PBEsol predicts that Dy2TaNbO8 in P2, monoclinic (remark: doubtful: the cells may be in different spin or electronic states, so their differences needn't come from the stated change) has a crystal density of 8.300 g/cm^3, an average distance from each atom to its closest neighbor of 1.973 Å, a cell parameter a of 5.111 Å, a unit-cell parameter b of 5.418 Å, a unit cell dimension c of 5.287 Å and a β (conventional cell) of 96.68 °. PBE+D3(BJ) predicts that a (110)-oriented chalcopyrite copper aluminum telluride surface (film thickness 8.5 Å) (remark: doubtful: it includes the strain energy of another functional's geometry) has a surface energy σ of 0.56 J m⁻².